First-principles data

| Formula | System | Method | Remark | Shortest bond length N-Ti [Å] | Longest bond length N-Ti [Å] | Bond length N-Hf (to the adsorbate) [Å] |
|---|---|---|---|---|---|---|
| clean (100) surface of TiN | surface N atom (bonded to 5 Ti, and to Hf of the adsorbate; level with the adsorbate-free surface's top heavy atom) beside the adsorbed product of the step HfCl3* → HfCl2* + Cl* (earlier: HfCl4 dissociates at its bond to Cl), at a coverage of 0.86/nm² | r2SCAN+rVV10 | the product may have lower forms | 2.05 | 2.23 | 1.99 |